Simulation summary

Formula; Symmetry; Case; Functional; Remark; Result
arsenic vacancy (V_As) in the vicinity of the HfO2/GaAs(110) interface; -; 7.1 Å into the GaAs from interface 1, the upper (110) face of GaAs against HfO2, site bonded to 4 Ga; DFT-HSE06; "one site in one model; one charge is only metastable; this method missed its lab check"; mass-weighted displacement ΔQ between charge states +3 and +1 13.9 amu^½ Å
a-InGaZnO (In:Ga:Zn = 4:1:1); -; "Zn atom (neighbours O at 1.92, 1.97, 2.02 and 2.03 Å; nearest metal In at 2.91 Å; 1.92 Å from the defect) at an O vacancy (charge +2; the missing O was bonded to 2 In and 1 Zn; nearest metals Zn at 1.9 Å, In at 1.9 Å, In at 2.3 Å, In at 3.1 Å and In at 3.2 Å)"; LAK on r²SCAN geometries; "such values missed their lab check; a learned potential made the glass"; "nuclear quadrupole coupling constant C_Q of ⁶⁷Zn -21.2 MHz; asymmetry parameter η of the electric field gradient tensor 0.45"
CoSi2; Fm-3m; fluorite-type structure, in shear on (110) along [001], other stresses relaxed; DFT-r2SCAN; "the structure may change to another form before the highest stress; past the first instability in r2SCAN"; "ε⊥ (normal to the slip plane) at shear strain γ = 28% 4.8 %; ε⊥ (normal to the slip plane) at shear strain γ = 31.5% 5.2 %; ε⊥ (normal to the slip plane) at shear strain γ = 35% 5.5 %; ε⊥ (normal to the slip plane) at shear strain γ = 38.5% 5.4 %; ε⊥ (normal to the slip plane) at shear strain γ = 42% 0.7 %"
F atom transfer from adsorbed AlClF to the Al-terminated Ni2Al3(10-11) surface, leaving AlCl*; -; -; harmonic transition-state theory on RPBE//rev-vdW-DF2; -; "log10 of the forward rate constant in s⁻¹ at 200 °C 9.5; log10 of the forward rate constant in s⁻¹ at 300 °C 10.1; log10 of the forward rate constant in s⁻¹ at 400 °C 10.5; log10 of the reverse reaction rate per site in s⁻¹ at unit coverages and 300 °C 6.0"
ZnO; -; vacancy-Ag pair (Vac_Zn–Ag_Zn), charge 0, spin 1/2, about Cs symmetry, nucleus: O with 4 Zn at 1.98 Å, 2.98 Å from the atom with the most spin; PBEsol on HSE06 geometries; "not a gapped ground state in this method; the sign means little, as η is near 1"; nuclear quadrupole coupling constant of ¹⁷O -0.34 MHz
the reaction Sc(Me-amd)Cp2(g) + 1/2 Si2Cl6(g) → ScSi(s) + 2 CpH(g) + 2 C2H2(g) + N2(g) + 3 HCl(g); -; Me-amd: N,N'-dimethylacetamidinate; r²SCAN+rVV10//rev-vdW-DF2; this method missed its lab check, putting depositions too far uphill; "electronic reaction energy ΔEr 11.54 eV; reaction free energy at 200 °C with each gas at 1 bar 6.30 eV; reaction free energy at 300 °C with each gas at 1 bar 5.35 eV; reaction free energy at 400 °C with each gas at 1 bar 4.41 eV"
Pca2_1 ZrO2 (111) slab in vacuum (6 cation layers); -; P ∥ c, 1 OH⁻ (positive face) and 1 H⁺ (negative face) per 46 Å² cell, with 1 Sr in place of Zr and 1 missing O, dopants in the +P face's outermost cation layer; r²SCAN+rVV10; "not checked against measurements; includes a lasting rearrangement of the host"; dissolution energy of rocksalt SrO with displaced host cations forming monoclinic ZrO2 -1.715 eV per Sr
monoclinic HfO2; P21/c; Al on Hf's site next to Zr on Hf's site, charge -1; DFT-r2SCAN; such values missed their lab check, which had only other elements; "initial-state chemical shift of the hafnium 4f binding energy for one atom 2.8 Å from the centre of the defect, referenced to the perfect lattice -0.38 eV; initial-state chemical shift of the hafnium 4f binding energy for one atom 3.0 Å from the centre of the defect, referenced to the perfect lattice -0.29 eV; initial-state chemical shift of the hafnium 4f binding energy for one atom 4.6 Å from the centre of the defect, referenced to the perfect lattice -0.37 eV"
reaction AlCpCl* → Al(Cp)* + Cl* on Al/Ru-terminated RuAl(110); -; -; harmonic transition-state theory on optB88-vdW//rev-vdW-DF2; "the same calculation in rev-vdW-DF2 missed its lab check on barriers; an adsorbate's ring lies on the surface, and has nearly left its metal"; "log10 of the forward rate constant in s⁻¹ at 200 °C 7.6; log10 of the forward rate constant in s⁻¹ at 300 °C 8.4; log10 of the forward rate constant in s⁻¹ at 400 °C 9.0; log10 of the reverse reaction rate per site in s⁻¹ at unit coverages and 300 °C 12.7"
beta-Ga2O3; C2/m; Ga-site Pd (Pd_Ga), Ga site surrounded by 6 O atoms averaging 2.00 Å away, m_tot(q = 0) = 1 μB, m_tot(q = -1) = 2 μB; HSE06 + one-dimensional multiphonon theory; such values missed their lab check badly, and real capture can be far faster; "direct multiphonon electron capture cross-section at room temperature, charge state 0 7.4e-16 cm²; direct multiphonon electron capture cross-section at 150 K, charge state 0 1.1e-15 cm²; direct multiphonon electron capture cross-section at 450 K, charge state 0 5.6e-16 cm²; electron capture coefficient Cn at room temperature by direct multiphonon capture, initial charge state 0 1.7e-08 cm³/s; thermal activation energy of σn near 300 K, electron capture at q = 0 -0.02 eV"
bare Pd(111) surface; -; C atom (bonded to 3 H and C) of intact adsorbed acetic acid, coverage 0.95 × 10¹⁴ cm⁻²; r²SCAN ΔSCF on r²SCAN+rVV10 geometries; not checked against measurements; initial-state contribution to the C 1s core-level shift relative to C bonded to 3 H and C in gas-phase AcOH (work function of the adsorbate-free surface added) 1.03 eV
Si-doped GaAlAs2 (P-4m2, 1.4×10²¹ cm⁻³, 12.5% of Al sites substituted); -; ordered alloy, neutral dopants in a periodic supercell, undoped r2SCAN lattice parameters, without SOC; LAK on r²SCAN geometries; not checked against measurements; "energy of the zone-centre electron valley measured from the conduction-band edge, without doping 0.142 eV; doping-induced change in the conduction valley offset EΓ − Ec -0.036 eV; undoped-host energy of the Γ–M conduction valley 0.94 of the way from Γ toward M, measured from the CBM 0.247 eV; doping-induced change in the separation from the CB minimum of the conduction valley at 0.94 along Γ→M 0.001 eV"
IrAl; Pm-3m; randomly placed interstitial N atoms, 11.8 per 100 lattice sites, begun on the site that a learned potential chose; DFT-PBEsol; "the interstitials may not be on their most stable site; many interstitials left their starting site"; energy difference per interstitial, starting on the DFT-searched site instead of the original site 0.03 eV
gaseous HfCl(NH2)3; -; name: triamidochlorohafnium; G0W0@ωB97X-D3(BJ)//ωB97X-D3(BJ); not checked against measurements; "EB of occupied level 1 (numbered from the HOMO, degenerate levels grouped) 9.7 eV; EB of occupied level 2 (numbered from the HOMO, degenerate levels grouped) 9.9 eV; EB of occupied level 3 (numbered from the HOMO, degenerate levels grouped) 11.4 eV; EB of occupied level 4 (numbered from the HOMO, degenerate levels grouped) 12.2 eV; EB of occupied level 5 (numbered from the HOMO, degenerate levels grouped) 13.0 eV; EB of occupied level 6 (numbered from the HOMO, degenerate levels grouped) 13.7 eV"
ferroelectric t-BaTiO3(001) (P4mm) between (001)-oriented chromium plates with no voltage across them; -; 16 cation planes thick, ending in TiO2 below and BaO above, bcc Cr strained to fit the film, abrupt single-domain model, polarized away from the top interface, reached by spontaneous reversal from the opposite polarity; PBEsol on r²SCAN+rVV10 geometries; "the same calculation in HSE06 missed its lab check; carriers spilled into the film in r2SCAN+rVV10, so barriers and fields reflect a pinned band edge, not the interface; electrons in the film probably pin an interface's barrier"; "electron barrier height for polarization directed away from the interface -0.52 eV; Φn (P pointing toward the interface) 0.01 eV; p-type SBH (polarization away from the interface) 2.35 eV; hole Schottky barrier height with polarization pointing toward the interface 1.82 eV"
bimolecular gas-phase exchange Sn(CH3)3Cl + Al(CH3)3 → Sn(CH3)4 + Al(CH3)2Cl; -; -; PW6B95-D3(BJ)//ωB97X-D3(BJ); not checked against measurements; singlet TS enthalpy relative to isolated reactants (T = 298 K) 2.3 kJ mol⁻¹